According to r²SCAN, NaCr3O8 (C2/m) has a density of 3.25 g/cm^3 and a cohesive energy per atom of 4.88 eV per atom.
According to r²SCAN+U, Nb2MnSr3O9 (P321) has a density of 5.42 g/cm^3 and an E_hull (compound itself excluded from the hull) of -21 meV/atom.
According to GGA-PBE, CsScCr2S5 (C2/m) has a density of 3.83 g/cm^3, an E_hull (compound itself excluded from the hull) of 15 meV/atom and a cohesive energy per atom of 4.32 eV per atom.
Measurements on ZrSiO4 (I41/amd) find a density of 4.6 g/cm³ (zircon, natural zircon sand grains). At the r²SCAN+rVV10 level, zircon-type ZrSiO4 shows a density of 4.66 g/cm^3, an E_hull (compound itself excluded from the hull) of -51 meV/atom and a cohesive energy per atom of 7.18 eV per atom.
At the r²SCAN+rVV10 level, ScTl2NaBr6 (Fm-3m) shows a density of 5.09 g/cm^3, an E_hull (compound itself excluded from the hull) of 43 meV/atom and a cohesive energy per atom of 3.39 eV per atom.
At the r²SCAN level, IrRhFe (Cmcm) shows a density of 14.37 g/cm^3, a cohesive energy per atom of 5.84 eV per atom and a DOS at EF of 0.786 per eV per atom.
At the r²SCAN+rVV10 level, Au2KCsCl6 (I-4m2) shows a density of 4.57 g/cm^3, an E_hull (compound itself excluded from the hull) of 20 meV/atom and a cohesive energy per atom of 2.98 eV per atom.
According to r²SCAN, Ta9InO24 (C2/c) has a density of 8.29 g/cm^3, an E_hull (compound itself excluded from the hull) of 34 meV/atom and a cohesive energy per atom of 7.16 eV per atom.
According to r²SCAN+rVV10, KFe2F6 (C2/m) has a density of 3.23 g/cm^3, an E_hull (compound itself excluded from the hull) of 4 meV/atom and a cohesive energy per atom of 4.48 eV per atom.
At the r²SCAN level, Ba2FeMoO6 (Cmcm) shows a density of 6.59 g/cm^3, an E_hull (compound itself excluded from the hull) of 19 meV/atom, a cohesive energy per atom of 5.70 eV per atom and a DOS at EF of 0.22 per eV per atom.
Experiment gives NbN (Fm-3m) a density of 8.47 g/cm³ (fcc) and a cohesive energy of 7.49 eV per atom (NaCl type). According to r²SCAN, niobium(III) nitride (Fm-3m) has a density of 8.27 g/cm^3, an E_hull (compound itself excluded from the hull) of 225 meV/atom, a cohesive energy per atom of 6.72 eV per atom and a DOS at EF of 0.43 per eV per atom.
Experimentally, RuAs2 (Pnnm) has a density of 8.364 g/cm³ (loellingite, 298 K). According to r²SCAN, marcasite-type ruthenium diarsenide (Pnnm) has a density of 8.24 g/cm^3, an E_hull (compound itself excluded from the hull) of -139 meV/atom and a cohesive energy per atom of 4.46 eV per atom.
According to r²SCAN+U+rVV10, Fe2K3Cl9 (C2) has a density of 2.64 g/cm^3.
According to r²SCAN, ZrYF7 (P21/m) has a density of 3.71 g/cm^3, an E_hull (compound itself excluded from the hull) of 19 meV/atom and a cohesive energy per atom of 6.00 eV per atom.
According to r²SCAN, MgTl2F4 (I4/mmm) has a density of 7.40 g/cm^3, an E_hull (compound itself excluded from the hull) of -6 meV/atom and a cohesive energy per atom of 4.08 eV per atom.
According to rev-vdW-DF2, SO2Cl2 (P2/c) has a density of 2.04 g/cm^3 and an E_hull (compound itself excluded from the hull) of 94 meV/atom.